First-principles data

SrCaC2O6 [Pmc2_1, #26]
functional: DFT-PBE
mean electron mass: 1.11 m_e

La11Fe4In9 [Cmmm, #65]
functional: DFT-PBE
largest spin moment on one atom: 1.940 μB

SnPtS4 [P2/m, #10]
functional: PBE+D3(BJ)
energy of formation: -0.52 eV/atom

Ni2PAs [C2/m, #12], biaxially strained by +2.4% in the (100) plane
functional: SevenNet-l3i5 (machine-learned potential)
energy relative to the unstrained cell: 10.15 meV/atom
mean in-plane stress, positive in tension: 4.929 GPa

Cd2SSe [Pm, #6], -1.5% strain applied along the [100] axis
functional: HSE06@PBE
computed band gap: 1.60 eV

LuCuAsI [P3m1, #156]
functional: revPBE
computed smallest direct gap: 1.306 eV

CdZn5O6 [P3m1, #156], lattice fixed to that of MgZn5O6
functional: MACE-MPA-0 (machine-learned potential)
shear modulus (Hill average): 28.28 GPa
Young's modulus (Hill average): 80.05 GPa
elastic constant C11: 197.6 GPa
elastic constant C12: 138.5 GPa
elastic constant C13: 130.8 GPa
elastic constant C33: 222.5 GPa

YAl2InN4 [P2/m, #10]
functional: DFT-PBEsol
hole mass (harmonic mean over directions): 0.576 m_e
shear modulus (Hill average): 123.8 GPa
Young's modulus (Hill average): 309.1 GPa
Poisson's ratio (Hill average): 0.248
longitudinal speed of sound in a polycrystal: 7.840 km/s

Zn4SiS6 [Cc, #9]
functional: DFT-r2SCAN
computed band gap: 2.21 eV

Mg4STe3 [P-4m2, #115]
functional: PET-MAD-S 1.6 (machine-learned potential)
elastic constant C44: 19.68 GPa
Poisson's ratio (Hill average): 0.339
longitudinal speed of sound in a polycrystal: 4.094 km/s
transverse speed of sound in a polycrystal: 2.021 km/s
elastic Debye temperature: 216.0 K

Ta3SnTe6 [P6_3/mcm, #193]
functional: DFT-PBE
remark: doubtful: it includes the strain energy of another functional's geometry
energy of formation: -0.25 eV/atom

BaNbIr6Si4 [P6/mmm, #191]
functional: DFT-PBE
density of states within about 0.4 eV of the Fermi level: 0.605 states/eV per atom

TiMoN2 [P63/mmc], -2% biaxial strain in the (0001) plane
functional: PBE+rVV10L
density of states within about 0.2 eV of the Fermi level: 0.330 states/eV per atom

cinnabar-type HgTe
functional: MACE-MPA-0 (machine-learned potential)
lowest optical phonon at the zone centre (negative if imaginary): 23.58 cm⁻¹

Hf4NbN5 [I4/mmm, #139], biaxially strained by +3% in the (001) plane
functional: DFT-PBEsol
density of states within about 0.2 eV of the Fermi level: 0.363 states/eV per atom
energy relative to the unstrained cell: 39.99 meV/atom
mean in-plane stress, positive in tension: 17.97 GPa

Ga3AlP3As [Cm, #8], under uniaxial strain of +3% in the [010] direction, other dimensions fixed
functional: r²SCAN+rVV10
mean electron mass: 0.40 m_e

Cu2NiAg [R3m, #160]
functional: DFT-PBEsol
density: 9.730 g/cm³
mean distance to the nearest neighbour: 2.513 Å
lattice constant a: 2.627 Å
mean distance from the Cu site to its 12 nearest neighbours: 2.586 Å

3C-SiC [F-43m, #216]
functional: PET-OMAD-S (machine-learned potential)
bulk modulus: 213 GPa
expt.: bulk modulus 224 GPa (β (cubic))

Zn2Hg2S3Se [R3m, #160]
functional: MACE-MPA-0 (machine-learned potential)
shear modulus (Hill average): 20.09 GPa
Young's modulus (Hill average): 53.65 GPa
elastic constant C11: 83.44 GPa
elastic constant C12: 38.26 GPa
elastic constant C13: 34.86 GPa
elastic constant C33: 106.9 GPa

Cs4SeS4 [P-43m, #215], biaxially strained by +3% in the (111) plane
functional: DFT-PBEsol
lowest optical phonon at the zone centre (negative if imaginary): 24.36 cm⁻¹
mean electronic relative permittivity: 4.289
long-wavelength refractive index (mean over directions): 2.071

Ge2COS [Cc], -0.75% biaxial strain in the (001) plane
functional: MS2
hole mass (harmonic mean over directions): 1.600 m_e

InAlSe3 [Cm, #8]
functional: DFT-r2SCAN
mean distance from the Se site to its first shell of neighbours: 2.539 Å

MoSe2, two-dimensional structure, in-plane ε_xx = ε_yy = +3%
functional: revPBE
computed band gap: 1.04 eV

CaH2 [Fm-3m, #225]
functional: PET-MAD-S 1.6 (machine-learned potential)
bulk modulus: 43 GPa